PBEsol gives rhombohedral CoAlF6 [R-3, no. 148] an average volume per atom of 11.5 Å³ per atom.
PBEsol gives CSi11 [Pmm2] a calculated band gap of 0.00 eV.